* rhombohedral Bi2SeCl (space group #166), (0001) surface plane: r2SCAN+rVV10 work function 5.15 eV
* PdRuTe4 (space group P21/c), (001) surface: r2SCAN+rVV10 work function 4.63 eV
* tetragonal Fr2Sr2Ta3O10 (space group #139), (001) surface plane: r2SCAN+rVV10 work function 2.24 eV
* full-Heusler Rh2MnPb, (110) surface plane: r2SCAN work function 4.43 eV
* orthorhombic PdSn2 (space group #64), (101) surface plane: r2SCAN work function 4.43 eV
* trigonal Sc7Zr2N6 (space group #162), (2-1-11) surface plane: r2SCAN+rVV10 work function 3.06 eV
* TiVGa6 (space group P4/mmm), (111) surface: r2SCAN+rVV10 work function 4.37 eV
* tetragonal Zr4MoGe3 (space group #140), (100) surface plane: LDA work function 3.97 eV
* orthorhombic ZrMo3N6 (space group #31), (010) surface plane: r2SCAN work function 6.98 eV
* MgHfS2 (space group P63/mmc), (0001) surface: r2SCAN work function 3.75 eV
* In4Sb3Se (space group I-42m), (102) surface: r2SCAN+rVV10 work function 4.05 eV
* tetragonal MgTaAl2 (space group #123), (102) surface plane: r2SCAN work function 4.13 eV
* cubic ScNi4Ge (space group #216), (100) surface plane, no spin: r2SCAN work function 3.66 eV
* HfGe2Se2 (space group P4/nmm), (001) surface: r2SCAN+rVV10 work function 3.87 eV
* Zr6Sn2C (space group P21/c), (10-2) surface: r2SCAN work function 3.45 eV
* tetragonal CsMo14Bi4 (space group #123), (001) surface plane: r2SCAN work function 1.65 eV
* cubic MgPd4 (space group #198), (210) surface plane: r2SCAN work function 4.39 eV
* Fe5Zn (space group P4/mmm), (110) surface: r2SCAN work function 4.79 eV
* tetragonal HfGaAlSi (space group #119), (112) surface plane: r2SCAN work function 4.29 eV
* LuPa3N4 (space group P4/nmm), (110) surface: r2SCAN work function 2.29 eV
* orthorhombic PdPbSn (space group #64), (401) surface plane: r2SCAN work function 4.15 eV
* Fe6CoGe (space group R-3m), (0001) surface: r2SCAN work function 4.61 eV
* hexagonal Pb5Zr12N8 (space group #187), (0001) surface plane: r2SCAN work function 4.66 eV
* tetragonal Pt2AuAl (space group #123), (103) surface plane: r2SCAN work function 5.13 eV
* tetragonal Zr2Si (space group #140), (001) surface plane: r2SCAN work function 4.22 eV
* orthorhombic TiCr2B4 (space group #71), (112) surface plane: r2SCAN work function 4.77 eV
* monoclinic Hf8C2O (space group #12), (111) surface plane: r2SCAN work function 3.39 eV
* tetragonal Ac3Cu4Si4 (space group #139), (001) surface plane: r2SCAN work function 2.39 eV
* tetragonal Sc4Ag3Zn3 (space group #123), (001) surface plane: r2SCAN work function 3.95 eV
* Heusler Co2MnSb (space group Fm-3m), (311) surface: r2SCAN work function 4.17 eV
* Li2Rh3Sn (space group P-3m1), (10-14) surface: r2SCAN+rVV10 work function 4.09 eV
* orthorhombic Ti2VO5 (space group #63), (023) surface plane: r2SCAN work function 3.60 eV